Simulation summary

| Formula | Space group | Functional | Result | experiment |
|---|---|---|---|---|
| M'-type GdTaO$_4$ | - | HSE06 | electronic permittivity 4.16; refractive index 2.04; birefringence 0.096; reflectance below the gap 0.117; electronic polarisability 9.28 Å³ per formula unit | - |
| Ba2 Li3 N4 Ta1 | C2/c | r2SCAN | electronic permittivity 5.35; ionic permittivity 12.0; refractive index 2.31; birefringence 0.040; reflectance below the gap 0.157; electronic polarisability 21.8 Å³ per formula unit | - |
| F14 Fe3 Na5 | P2$_1$/c | HSE06 | electronic permittivity 2.12; refractive index 1.45; birefringence 0.010; reflectance below the gap 0.034; electronic polarisability 18.0 Å³ per formula unit | - |
| Ba1 O3 Pb1 | Imma | HSE06 | electronic permittivity 5.89; refractive index 2.43; birefringence 0.018; reflectance below the gap 0.173; electronic polarisability 11.7 Å³ per formula unit | - |
| Ni1 O6 P2 | C2/c | HSE06 | electronic permittivity 2.79; refractive index 1.67; birefringence 0.018; reflectance below the gap 0.063; electronic polarisability 8.91 Å³ per formula unit | - |
| gypsum (CaSO$_4$·2H$_2$O) | - | r²SCAN and r²SCAN+rVV10 | electronic permittivity 2.41; ionic permittivity 4.12; refractive index 1.55; birefringence 0.016; reflectance below the gap 0.047; electronic polarisability 9.13 Å³ per formula unit | refractive index = 1.53 (gypsum, at 589 nm), size of the birefringence = 0.009 (gypsum, at 589 nm, gamma minus alpha) |
| AgBi3S5 | C2/m | r2SCAN | electronic permittivity 12.7; refractive index 3.57; birefringence 0.485; reflectance below the gap 0.316; electronic polarisability 42.8 Å³ per formula unit; highest polar longitudinal frequency 309 cm-1 | - |
| In2 Se2 Te2 Zn1 | C2 | r²SCAN and r²SCAN+rVV10 | electronic permittivity 7.90; ionic permittivity 3.22; refractive index 2.81; birefringence 0.146; reflectance below the gap 0.226; electronic polarisability 35.2 Å³ per formula unit | - |
| Cs2Sr2(CO3)3 | I213 | r2SCAN | electronic permittivity 2.64; refractive index 1.62; birefringence 0.000; reflectance below the gap 0.057; electronic polarisability 21.4 Å³ per formula unit; highest polar longitudinal frequency 1496 cm-1 | - |
| F3 I1 Sn2 | C222$_1$ | HSE06 | electronic permittivity 4.32; refractive index 2.08; birefringence 0.192; reflectance below the gap 0.123; electronic polarisability 17.6 Å³ per formula unit | - |
| F6 Mo1 Sc1 | Fm-3m | HSE06 | electronic permittivity 2.18; refractive index 1.48; birefringence 0.000; reflectance below the gap 0.037; electronic polarisability 9.08 Å³ per formula unit | - |
| Gd1 O4 Ru1 | C2/c | HSE06 | electronic permittivity 5.87; refractive index 2.42; birefringence 0.419; reflectance below the gap 0.173; electronic polarisability 10.9 Å³ per formula unit | - |